Computed values

NbSi₂ [P6₂22, hexagonal], free-standing [21̄1̄0] nanowire (d = 1.18 nm), periodic Nb₁₂Si₂₄ cell of 36 atoms, current parallel to the wire, at 300 K by r2SCAN meta-GGA (remark: not checked against measurements; partly reconstructed from the ideal cut; magnetic here, unlike the bulk, perhaps spuriously; functionals differ widely on its moments; its moments gain little, and may vanish with more k-points) => ballistic Landauer conductance 2.27 G₀, area-normalized ballistic conductance 0.160 ×10¹⁵ S/m², ballistic conductance per unit area normalised by its bulk value 0.447, fraction of bulk conductivity at the same constant scattering time 0.207, majority-spin ballistic conductance fraction G_maj/(G_maj + G_min) 59 %
Ru₂Si [Pnma, orthorhombic], free-standing [001] nanowire (d = 0.58 nm), periodic Ru₁₀Si₅ cell of 15 atoms, current parallel to the wire, at 300 K by r2SCAN meta-GGA (remark: not checked against measurements; partly reconstructed from the ideal cut; magnetic here, unlike the bulk, perhaps spuriously; functionals differ widely on its moments; gapped, so only thermal carriers conduct and the value is very unsure) => ballistic Landauer conductance 0.0637 G₀, area-normalized ballistic conductance 0.0187 ×10¹⁵ S/m², ballistic conductance per unit area normalised by its bulk value 0.0345, fraction of bulk conductivity at the same constant scattering time 0.0072
HfSi2 [Cmcm], free-standing 1.3 nm diameter [001] nanowire, 30 atoms per repeat, as Hf10Si20, 300 K, current along the wire by RPBE on rescaled r²SCAN geometries (remark: not checked against measurements) => ballistic Landauer conductance 6.13 G₀, area-normalized ballistic conductance 0.349 ×10¹⁵ S/m², ballistic conductance per unit area normalised by its bulk value 0.814, fraction of bulk conductivity at the same constant scattering time 0.441
PdSi [Pnma, orthorhombic], free-standing [100] nanowire (d = 0.64 nm), periodic Pd₆Si₆ cell of 12 atoms, current parallel to the wire, at 300 K by r2SCAN meta-GGA (remark: not checked against measurements; gapped, so only thermal carriers conduct and the value is very unsure) => ballistic Landauer conductance 1.01 G₀, area-normalized ballistic conductance 0.246 ×10¹⁵ S/m², ballistic conductance per unit area normalised by its bulk value 0.406, fraction of bulk conductivity at the same constant scattering time 0.110
Mo₃Si [Pm3̄n, cubic], free-standing [110] nanowire (d = 0.64 nm), periodic Mo₁₁Si₄ cell of 15 atoms, current parallel to the wire, at 300 K by r2SCAN meta-GGA (remark: not checked against measurements; magnetic here, unlike the bulk, perhaps spuriously; functionals differ widely on its moments; its moments gain little, and may vanish with more k-points; very sensitive to the Fermi level) => ballistic conductance Gb with EF shifted by -0.2 eV 1.48 G₀, ballistic conductance Gb with EF shifted by -0.1 eV 1.26 G₀, ballistic conductance Gb with EF shifted by +0.1 eV 1.40 G₀, ballistic conductance Gb with EF shifted by +0.2 eV 1.44 G₀
Al3Ir [P63/mmc], free-standing 0.45 nm diameter [0001] nanowire, 8 atoms per repeat, as Al6Ir2, 300 K, current along the wire by r2SCAN meta-GGA (remark: not checked against measurements; partly reconstructed from the ideal cut; magnetic here, unlike the bulk, perhaps spuriously; another spin state competes) => ballistic Landauer conductance 1.86 G₀, area-normalized ballistic conductance 0.912 ×10¹⁵ S/m², ballistic conductance per unit area normalised by its bulk value 2.74, fraction of bulk conductivity at the same constant scattering time 3.53, majority-spin ballistic conductance fraction G_maj/(G_maj + G_min) 46 %
ZrSi₂ [Cmcm, orthorhombic], free-standing [100] nanowire (d = 0.59 nm), periodic Zr₂Si₄ cell of 6 atoms, current parallel to the wire, at 300 K by PBEsol + non-self-consistent spin-orbit coupling on rescaled r²SCAN geometries (remark: not checked against measurements; run without spin, though it may be magnetic) => ballistic Landauer conductance 3.74 G₀, area-normalized ballistic conductance 1.08 ×10¹⁵ S/m², ballistic conductance per unit area normalised by its bulk value 3.19, fraction of bulk conductivity at the same constant scattering time 1.44
WC [P6̄m2, hexagonal], free-standing [101̄0] nanowire (d = 1.49 nm), periodic W₄₂C₄₂ cell of 84 atoms, current parallel to the wire, at 300 K by r2SCAN meta-GGA (remark: not checked against measurements; magnetic here, unlike the bulk, perhaps spuriously; functionals differ widely on its moments; the k-mesh may miscount a channel) => ballistic conductance Gb with EF shifted by -0.2 eV 3.17 G₀, ballistic conductance Gb with EF shifted by -0.1 eV 2.55 G₀, ballistic conductance Gb with EF shifted by +0.1 eV 4.13 G₀, ballistic conductance Gb with EF shifted by +0.2 eV 5.36 G₀
Pt₂Si [I4/mmm, tetragonal], free-standing [110] nanowire (d = 0.65 nm), periodic Pt₈Si₄ cell of 12 atoms, current parallel to the wire, at 300 K by PBEsol on rescaled r²SCAN geometries (remark: not checked against measurements; partly reconstructed from the ideal cut; gapped, so only thermal carriers conduct and the value is very unsure) => ballistic Landauer conductance 1.44 G₀, area-normalized ballistic conductance 0.339 ×10¹⁵ S/m², ballistic conductance per unit area normalised by its bulk value 0.626, fraction of bulk conductivity at the same constant scattering time 0.357
W₂N [I4₁/amd, tetragonal], free-standing [100] nanowire (d = 0.57 nm), periodic W₆N₃ cell of 9 atoms, current parallel to the wire, at 300 K by PBEsol on rescaled r²SCAN geometries (remark: not checked against measurements; partly reconstructed from the ideal cut) => ballistic conductance Gb with EF shifted by -0.2 eV 1.73 G₀, ballistic conductance Gb with EF shifted by -0.1 eV 0.975 G₀, ballistic conductance Gb with EF shifted by +0.1 eV 1.32 G₀, ballistic conductance Gb with EF shifted by +0.2 eV 1.01 G₀
PtAl₂ [Fm3̄m, cubic], free-standing [110] nanowire (d = 1.05 nm), periodic Al₁₄Pt₇ cell of 21 atoms, current parallel to the wire, at 300 K by PBEsol on rescaled r²SCAN geometries (remark: not checked against measurements; partly reconstructed from the ideal cut) => ballistic Landauer conductance 6.42 G₀, area-normalized ballistic conductance 0.578 ×10¹⁵ S/m², ballistic conductance per unit area normalised by its bulk value 0.650, fraction of bulk conductivity at the same constant scattering time 0.547
TaN [P6̄m2, hexagonal], free-standing [0001] nanowire (d = 1.34 nm), periodic Ta₁₉N₁₉ cell of 38 atoms, current parallel to the wire, at 300 K by RPBE on rescaled r²SCAN geometries (remark: not checked against measurements; a lower magnetic state may have been missed) => ballistic conductance Gb with EF shifted by -0.2 eV 6.86 G₀, ballistic conductance Gb with EF shifted by -0.1 eV 5.89 G₀, ballistic conductance Gb with EF shifted by +0.1 eV 8.75 G₀, ballistic conductance Gb with EF shifted by +0.2 eV 9.02 G₀
OsAl [Pm3̄m, cubic], free-standing [100] nanowire (d = 0.48 nm), periodic Al₂Os₂ cell of 4 atoms, current parallel to the wire, at 300 K by PBEsol on rescaled r²SCAN geometries (remark: not checked against measurements) => ballistic conductance Gb with EF shifted by -0.2 eV 5.28 G₀, ballistic conductance Gb with EF shifted by -0.1 eV 4.94 G₀, ballistic conductance Gb with EF shifted by +0.1 eV 3.54 G₀, ballistic conductance Gb with EF shifted by +0.2 eV 2.65 G₀
RhSi [Pnma, orthorhombic], free-standing [100] nanowire (d = 0.79 nm), periodic Rh₁₀Si₁₀ cell of 20 atoms, current parallel to the wire, at 300 K by PBEsol + non-self-consistent spin-orbit coupling on rescaled r²SCAN geometries (remark: not checked against measurements; partly reconstructed from the ideal cut; gapped, so only thermal carriers conduct and the value is very unsure) => ballistic Landauer conductance 0.225 G₀, area-normalized ballistic conductance 0.0356 ×10¹⁵ S/m², ballistic conductance per unit area normalised by its bulk value 0.302, fraction of bulk conductivity at the same constant scattering time 0.179
Al₂Sc [Fd3̄m, cubic], free-standing [110] nanowire (d = 0.62 nm), periodic Al₆Sc₃ cell of 9 atoms, current parallel to the wire, at 300 K by RPBE on rescaled r²SCAN geometries (remark: not checked against measurements; functionals differ widely on its moments) => ballistic conductance Gb with EF shifted by -0.2 eV 1.79 G₀, ballistic conductance Gb with EF shifted by -0.1 eV 2.30 G₀, ballistic conductance Gb with EF shifted by +0.1 eV 1.04 G₀, ballistic conductance Gb with EF shifted by +0.2 eV 1.20 G₀
Al3Hf [I4/mmm], free-standing 0.47 nm diameter [100] nanowire, D022 structure, 4 atoms per repeat, as Al3Hf, 300 K, current along the wire by RPBE on rescaled r²SCAN geometries (remark: not checked against measurements; functionals differ widely on its moments; another spin state competes) => ballistic conductance Gb with EF shifted by -0.2 eV 3.89 G₀, ballistic conductance Gb with EF shifted by -0.1 eV 3.90 G₀, ballistic conductance Gb with EF shifted by +0.1 eV 2.78 G₀, ballistic conductance Gb with EF shifted by +0.2 eV 2.02 G₀
Nb [Im3̄m, cubic], free-standing [110] nanowire (d = 0.45 nm), 4 atoms per unit cell, T = 300 K, transport along the wire axis by RPBE on rescaled r²SCAN geometries (remark: not checked against measurements; run without spin, though it may be magnetic) => ballistic conductance Gb with EF shifted by +0.1 eV 4.23 G₀
NiSi [Pnma, orthorhombic], free-standing [010] nanowire (d = 2.04 nm), periodic Ni₄₆Si₄₆ cell of 92 atoms, current parallel to the wire, at 300 K by r2SCAN meta-GGA (remark: not checked against measurements) => ballistic Landauer conductance 18.1 G₀, area-normalized ballistic conductance 0.428 ×10¹⁵ S/m², ballistic conductance per unit area normalised by its bulk value 0.755, fraction of bulk conductivity at the same constant scattering time 0.334
TaSi₂ [P6₂22, hexagonal], free-standing [0001] nanowire (d = 0.87 nm), periodic Ta₉Si₁₈ cell of 27 atoms, current parallel to the wire, at 300 K by RPBE on rescaled r²SCAN geometries (remark: not checked against measurements; partly reconstructed from the ideal cut) => ballistic Landauer conductance 1.73 G₀, area-normalized ballistic conductance 0.221 ×10¹⁵ S/m², ballistic conductance per unit area normalised by its bulk value 0.665, fraction of bulk conductivity at the same constant scattering time 0.177, majority-spin ballistic conductance fraction G_maj/(G_maj + G_min) 51 %
Ta₂N [P3̄m1, trigonal], free-standing [21̄1̄0] nanowire (d = 0.47 nm), periodic Ta₂N₂ cell of 4 atoms, current parallel to the wire, at 300 K by RPBE on rescaled r²SCAN geometries (remark: not checked against measurements) => ballistic conductance Gb with EF shifted by -0.2 eV 2.01 G₀, ballistic conductance Gb with EF shifted by -0.1 eV 1.87 G₀, ballistic conductance Gb with EF shifted by +0.1 eV 0.945 G₀, ballistic conductance Gb with EF shifted by +0.2 eV 1.20 G₀
Cu₂Al₃ [P3̄m1, trigonal], free-standing [21̄1̄0] nanowire (d = 1.16 nm), periodic Al₁₈Cu₁₂ cell of 30 atoms, current parallel to the wire, at 300 K by PBEsol on rescaled r²SCAN geometries (remark: not checked against measurements; functionals differ widely on its moments) => ballistic conductance Gb with EF shifted by -0.2 eV 8.21 G₀, ballistic conductance Gb with EF shifted by -0.1 eV 7.91 G₀, ballistic conductance Gb with EF shifted by +0.1 eV 8.83 G₀, ballistic conductance Gb with EF shifted by +0.2 eV 8.68 G₀
Ni [Fm3̄m, cubic], free-standing [110] nanowire (d = 0.46 nm), 4 atoms per unit cell, T = 300 K, transport along the wire axis by GGA-PBEsol (remark: not checked against measurements) => ballistic conductance Gb with EF shifted by -0.2 eV 4.02 G₀, ballistic conductance Gb with EF shifted by -0.1 eV 3.93 G₀, ballistic conductance Gb with EF shifted by +0.1 eV 5.69 G₀, ballistic conductance Gb with EF shifted by +0.2 eV 5.06 G₀